DFT results

Task: estimate the rev-vdW-DF2//r2SCAN+rVV10 result for the reaction O-H* + ZrCp(NMe2)3 → O-Zr(NMe2)3* + CpH (first ligand exchange) on α-cristobalite SiO2(101) with a single-silanol surface concentration of 4.9 × 10¹⁴ cm⁻² (cell area 1.63 nm²) (remark: r2SCAN+rVV10 missed its lab check on barriers; a barrierless path may exist; a higher saddle may lie on the way; includes a rearrangement after desorption).
Answer: overall energy barrier including desorption (largest rise from any state to a subsequent one) 0.80 eV

Q: What does r2SCAN+rVV10 on rescaled rev-vdW-DF2 geometries give for diffusion of subsurface B toward the Rh(100) surface (absorbed B (up to 2.15 Å deep) to adsorbed, each in its lowest-energy site, 1.7 atoms/nm²) (remark: not checked against measurements)?
A: The effective barrier for the overall process, ZPE not included is 0.19 eV.

Task: estimate the r2SCAN+rVV10 result for the ligand transfer F* + HI → I* + HF, which hands I to a top Al atom (originally bonded to 2 O and 2 F) on fluorinated α-Al2O3 (0001) surface with an F coverage of 10.2 nm⁻² (1.37 nm² supercell) (remark: this method missed its lab check on barriers; a lower path may exist; a more strongly bound state lies off this path; the starting site has a lower form).
Answer: overall barrier including desorption (largest rise from any state to a later one) 0.62 eV

Task: estimate the rev-vdW-DF2//r2SCAN+rVV10 result for the etch step *IrO2 + *O → IrO3(g) (the Ir is an adatom, and takes O from the terrace) on Ir(111) + 8.8 O nm⁻² (terrace) (1.02 nm² supercell) (remark: not checked against measurements; a higher saddle may lie on the way; its electronic state is in doubt; the open-shell product is less sure).
Answer: overall barrier including desorption (largest rise from any state to a later one) 2.10 eV

Q: What does RPBE//r2SCAN+rVV10 give for the reaction Ge-H* + Ti(OiPr)4 → Ge-Ti(OiPr)3* + iPrOH (ligand exchange on a hydrogen-ended surface) on Ge(100)-(2×1), with one H on each dimer atom (1.28 nm² cell) (remark: not checked against measurements; the saddle may be that of another motion)?
A: The overall energy barrier including desorption (largest rise from any state to a later one) is 1.37 eV.

Q: What does rev-vdW-DF2//r2SCAN+rVV10 give for the etch step *Hf + *OH + HCl(g) → *Hf-Cl + H2O(g) (HCl turning OH into H2O; once the site has reacted with 1 HCl) on clean surface of amorphous HfO2 (1.19 nm² supercell) (remark: not checked against measurements; a barrierless path may exist; a higher saddle may lie on the way; one patch of a glass that a learned potential made)?
A: The overall barrier including desorption (largest rise from any state to a later one) is 0.55 eV.

Q: What does r2SCAN+rVV10 on rescaled rev-vdW-DF2 geometries give for sulfur in-diffusion at the stepped Mo(321) surface (1.8 S per nm², inward diffusion, most stable site on the surface to most stable site at 2.15–4.3 Å depth) (remark: not checked against measurements; the saddle leads to a state with a displaced host atom)?
A: The effective barrier for the overall process, ZPE not included is 7.20 eV.

Task: estimate the ωB97M-V//r2SCAN+rVV10 result for the ligand transfer F* + Ga(CH3)3 → CH3* + GaF(CH3)2, which hands CH3 to a top In atom (originally bonded to 6 F) on InF3(01-12) (1.17 nm² cell) (remark: r2SCAN+rVV10 missed its lab check on barriers; a higher saddle may lie on the way; a ligand has nearly transferred in the adsorbed state; a more strongly bound state lies off this path; the barrier may be largely the molecule's release from another site; the saddle may be that of another motion).
Answer: overall barrier including desorption (largest rise from any state to a later one) 1.56 eV

Task: estimate the RPBE//r2SCAN+rVV10 result for the etch step (*N)2(*NH)SiF + HF(g) + NH3(g) → (*N)(*NH)SiF2 + *NH + NH3(g) (HF breaking the Si-N back bond (to *N), with NH3 as the proton's relay) on F/NH-terminated β-Si3N4(0001) (6.0 F/nm², 6.0 NH/nm²) (cell area 1.50 nm²) (remark: r2SCAN+rVV10 missed its lab check on barriers; a better way to the gas may need less).
Answer: overall energy barrier (largest increase from any state to a subsequent one, including desorption) 1.39 eV

Task: estimate the rev-vdW-DF2 result for inward migration of atomic boron at the (100) surface of tungsten (1.2 × 10¹⁴ B atoms/cm², from the preferred adsorption site to the preferred site up to 2.15 Å below the surface) (remark: not checked against measurements; the saddle leads to a state with a displaced host atom).
Answer: effective barrier for the overall process, ZPE not included 2.45 eV, ΔZPE‡ -0.04 eV and pre-exp. factor (300 °C) 1.1e+13 s⁻¹

Task: estimate the BEEF-vdW on rescaled rev-vdW-DF2 geometries result for O out-diffusion at Sc-terminated ScSi(010) (axes c < a < b, the most weakly bound atom of an adsorbed layer of 5.2 O atoms/nm² (3 per cell), with the others left on the surface, from its most stable site up to 2.15 Å deep to that on the surface) (remark: not checked against measurements).
Answer: effective barrier for the overall process, ZPE not included 0.61 eV